According to r²SCAN+rVV10, one CH4 molecule in organosilicate glass (SiCOH) with CH2 as a quarter of its bridges (modelled as Si32C16O48H32) (at one cell's bottleneck, in a ring of 8 Si, 2 C and 6 O atoms, centred 1.49 Å from the nearest atom of the undisturbed glass, closest contact H to H 2.07 Å, at the transition state) (remark: the glass is a bond-switching model) has a highest harmonic vibrational wavenumber of the guest in the rigid glass of 3270 cm^-1, a 2nd highest harmonic vibrational wavenumber of the guest in the rigid glass of 3210 cm^-1, a 3rd highest harmonic eigenfrequency of the guest with the glass immobilised of 3180 cm^-1, a 4th highest guest harmonic frequency in the frozen-host approximation of 3070 cm^-1, a 5th highest guest harmonic frequency in the frozen-host approximation of 1570 cm^-1 and a 6th highest guest harmonic frequency in the frozen-host approximation of 1550 cm^-1.

At the r²SCAN+rVV10 level, one Ne atom in phosphosilicate glass (PSG) with P:Si = 1:8 (Si<sub>32</sub>P<sub>4</sub>O<sub>74</sub> model) (at one cell's lowest site, centred 2.93 Å from the nearest atom of the undisturbed glass, closest contact Ne to O 2.94 Å, at rest) (remark: the glass is a bond-switching model) shows a highest harmonic vibrational wavenumber of the guest in the rigid glass of 90 cm^-1, a 2nd highest harmonic vibrational wavenumber of the guest in the rigid glass of 60 cm^-1 and a 3rd highest harmonic eigenfrequency of the guest with the glass immobilised of 30 cm^-1.